Simulation summary

GGA-PBE predicts that a Ni_Ti center in BaTiO₃ (space group Amm2) (doped with 16.7% nickel) has a unit-cell edge length a of 3.961 Å, a lattice parameter b of 5.774 Å, a c lattice constant of 5.833 Å, an average distance from the impurity site to the 4 nearest atoms of 1.924 Å and a change in average atomic volume of -1.548 %.
PBE+D3 predicts that the (10-10) surface of InAlO3 (space group P63/mmc) (5.6 Å film) (remark: doubtful: it includes the strain energy of another functional's geometry) has a specific surface energy of 1.14 J m-2.
GGA-PBEsol gives a neutral V_Ga center in CuPt-ordered Ga₀.₅Al₀.₅As (28-atom host supercell) a mean outward NN displacement Δr around the defect of -0.276 Å and a maximum change in position of a host atom of 0.294 Å.
MEAM (force field) gives the (010) surface of FeCoNi (space group Imm2) (7.0 Å film) a specific surface energy of 2.22 J m-2.
BLYP gives the PdSe (112̄0) surface (space group P6₃/mmc) (film 7.6 angstroms in thickness) a DOS near EF (about ±0.4 eV) of 0.587 states/eV per atom.
GGA-PBE predicts that Ca₂WMoO₈ (space group I4̄) has an average volume per atom of 13.5 A^3/atom.
PET-OMat-S (machine-learned potential) gives a neutral B interstitial in Be2Cr (space group P63/mmc) (36-atom cell, Be-rich) a formation energy E_f of 2.66 eV.
PET-MAD-S 1.6 (machine-learned potential) gives the SrSi₂ (112̄0) surface (space group R3̄m) (film 5.8 angstroms in thickness) a specific surface energy of 0.87 J m-2.
r2SCAN+rVV10 gives a sheet of alpha-PbO (space group P4/nmm) (2 layers) an ionization potential of 4.48 eV.
GGA-PBE predicts that a Ta_Hf center (site 3 of 3) in Hf₅Zr₂N₇ (space group Immm) (doped with 20% tantalum) has a unit-cell edge length a of 3.206 Å, a lattice parameter b of 4.532 Å, a c lattice constant of 22.47 Å, an average distance from the impurity site to the 6 nearest atoms of 2.265 Å and a change in average atomic volume of -1.137 %.
LDA predicts that a sheet of WSeTe (space group Pm) (1 layer) has an electron affinity χ of 3.88 eV.
r²SCAN gives the (100) surface of CaNi2P2 (space group I4/mmm) (5.8 Å film) (remark: doubtful: it includes the strain energy of another functional's geometry) a specific surface energy of 1.30 J m-2.
MACE-MPA-0+D3(BJ) (machine-learned potential) predicts that the Nb₂O₅ (0 1 0) surface (space group Pmmn) (film 6.4 angstroms in thickness) has a specific surface energy of 0.91 J m-2.
PET-OMat-S (machine-learned potential) gives BaFe₂S₄ (space group I4/m) an average volume per atom of 21.8 A^3/atom.
Experiment gives NiSi2 (Fm-3m) a work function of 5.03 eV. GGA-PBE predicts that the fluorite-type NiSi₂ (1 1 1) surface (film 12.4 angstroms in thickness) has a WF of 4.57 eV.
rVV10 predicts that a 2D form of alpha-GeS (3-layer stack) (remark: doubtful) has a directional harmonic mean hole mass ⟨1/mh*⟩⁻¹ of 2.114 m_e.
GGA-PBE gives SnHf₂SiO₈ (space group P2) a Voigt–Reuss–Hill shear modulus of 84.78 GPa, a Young's modulus E in the Hill approximation of 222.3 GPa, a highest phonon frequency at q = 0 for the cell used in the calculation of 766.5 cm^-1, a Poisson's ratio from the Hill-averaged bulk and shear moduli of 0.311, a longitudinal wave speed cL in a polycrystal of 6.274 km/s and a transverse sound velocity vt of the polycrystalline aggregate of 3.286 km/s.
r²SCAN gives the hexagonal Na₃Bi (0001) surface (space group P6₃/mmc) (film 4.8 angstroms in thickness) an ionization potential of 2.81 eV.
r²SCAN gives the CoAuIn₂Al₂ (112̄0) surface (space group R3̄m) (film 6.3 angstroms in thickness) a WF of 4.41 eV.
MACE-MPA-0 (machine-learned potential) predicts that the (010) surface of Mg2SiO4 (space group Pbam) (8.8 Å film) has a specific surface energy of 1.42 J m-2.
GGA-PBEsol gives TiAs (space group P6₃/mmc) a DOS near EF (about ±0.4 eV) of 0.500 states/eV per atom.
GGA-PBEsol predicts that the RuNiAl₂ (1 1 0) surface (space group P4/mmm) (film 8.4 angstroms in thickness) has a DOS near EF (about ±0.2 eV) of 0.545 states/eV per atom.
r2SCAN+rVV10 predicts that the ordered Mg₀.₅Zn₀.₅Te (112̄0) surface (space group P3m1) (film 8.9 angstroms in thickness) (remark: doubtful: it includes the strain energy of another functional's geometry) has a specific surface energy of 0.38 J m-2.
GGA-PBE gives a neutral W vacancy (next to 5 S and 1 Se) in W3S4Se2 (space group Cm) (27-atom cell, from the pure elements) (remark: doubtful: it includes the strain energy of another functional's geometry) a formation energy E_f of 6.06 eV.